WTa₂ZrC₄ (space group R3m), (11-20) slab, thickness t = 7.9 Å / HSE03 / work function: 3.71 eV
Zr5C2N3 (space group I4/mmm) / MACE-MPA-0 (machine-learned potential) / shear modulus (Hill average): 163.7 GPa / Young's modulus (Hill average): 404.9 GPa / elastic constant C11: 466.4 GPa / elastic constant C12: 165.9 GPa / elastic constant C13: 132.6 GPa / elastic constant C33: 512.6 GPa
Rb₆AsBi (space group P-6m2) / HSE06 / density: 3.446 g/cm³ / mean distance to the nearest neighbour: 3.618 Å / lattice constant a: 6.310 Å / lattice constant c: 11.13 Å / mean distance from Rb to its 3 nearest neighbours: 3.773 Å
Zr₂Mg (space group C2/m), Na substituting for Zr (Na_Zr), substitution level 1/24 / MACE-MPA-0 (machine-learned potential) / substitution energy: 1.35 eV
Co₂YSiP (space group I4mm), Ni substituting for Co (Ni_Co), substitution level 1/10 / r²SCAN (remark: doubtful: it includes the strain energy of another functional's geometry) / substitution energy: -0.34 eV
PbInTlCaBr₆ (space group R3) / PBEsol / volume: 35.6 Å³/atom
Rb5ClI4 (space group Immm), (100) surface, 10.0 Å film / r²SCAN / calculated band gap: 4.17 eV
SrO₂ (space group Immm), (100) slab, thickness t = 6.3 Å / PBEsol / electron affinity: 1.60 eV
CuAg₉ (space group P4/mmm), (101) slab, thickness t = 8.5 Å / HSEsol / density of states within about 0.2 eV of the Fermi level: 0.249 states/eV per atom
Al₅CuCo (space group R3m), (11-20) slab, thickness t = 5.6 Å / r²SCAN / net moment: 0.20 μB/atom
CaMg2Cu4 (space group I4/mmm), neutral Ca vacancy, 28-atom cell / r²SCAN / mean outward shift of the defect site's first shell of neighbours: -0.095 Å / largest shift of a host atom: 0.294 Å
Sr3BeN2O (space group P4/mmm), (110) surface, 5.3 Å film / HSE06 / electron affinity: 1.54 eV
IrKF₆, slab cut parallel to the (11-20) plane, around 8 Å in thickness, indices relative to the ordered structure's axes / optPBE-vdW / net moment: 0.25 μB/atom
A15 PdV₃ (space group Pm-3n) / PBEsol+DMFT / largest lasting moment of a d shell in the paramagnet: 0.385 μB / largest instantaneous moment of a d shell: 1.948 μB
CuCaAs (space group P31m), neutral Cu-on-As antisite defect (Cu_As) (next to 3 Ca and 6 Cu), vs. pure elements, 27 atoms/cell / PBEsol / defect formation energy: 2.06 eV
TiPt2 (space group Immm), (010) surface, 7.5 Å film / PBEsol / surface energy: 2.81 J/m2